Calculated properties

Within PBEsol, Cd3Hg3Se5Te [P3m1] is found to have an E_f of -0.36 eV atom⁻¹.
Within WC, GaPO2S2 [P1] is found to have an E_f of -1.26 eV atom⁻¹.
SbGeSi6 [R3] was studied in HSE06 (remark: doubtful: it includes the strain energy of another functional's geometry), where its E_f equals 0.26 eV atom⁻¹.
Within RPA@r²SCAN, MoVC2 [P6_3/mmc] is found to have an E_f of -0.19 eV atom⁻¹.
ordered KAl0.5In0.5Te2 [I-42m] was studied in HSE06, where its E_f equals -0.88 eV atom⁻¹.
Na2CdSnSe3S [P1] was studied in LDA (remark: doubtful: it includes the strain energy of another functional's geometry), where its E_f equals -0.71 eV atom⁻¹.
InAl2AsPSb [C2] was studied in optB88-vdW (remark: doubtful: it includes the strain energy of another functional's geometry), where its E_f equals -0.36 eV atom⁻¹.
MgSnPAs [Cc] was studied in PBEsol, where its E_f equals -0.28 eV atom⁻¹.
K5AuO2S [P4/mmm] was studied in SCAN+rVV10, where its E_f equals -1.26 eV atom⁻¹.
CuAgCd2Ga2Se6 [P1] was studied in r²SCAN+rVV10, where its E_f equals -0.57 eV atom⁻¹.
Zn3PdCu4 [Im-3m] was studied in HSE06, where its E_f equals -0.19 eV atom⁻¹.
ordered Mg0.5Zn0.5Pd [P4/mmm] was studied in LDA, where its E_f equals -0.66 eV atom⁻¹.
Within r2SCAN, dipotassium selenate [I4/mmm] is found to have an E_f of -1.09 eV atom⁻¹. Experimentally, K2SeO4 (Pnma) has a formation enthalpy of -1110 kJ/mol (298 K).
Within PBEsol, MgLaSn [I4/mmm] is found to have an E_f of -0.64 eV atom⁻¹.
Within HSE06, HfZrSbN [P-6m2] (remark: doubtful: it includes the strain energy of another functional's geometry) is found to have an E_f of -1.13 eV atom⁻¹.
PbGeAs2 [I-42d] was studied in PET-MAD-S 1.6 (machine-learned potential) (remark: doubtful: it relaxed to a cell whose proportions differ from the given one's by over 8%), where its E_f equals 0.07 eV atom⁻¹.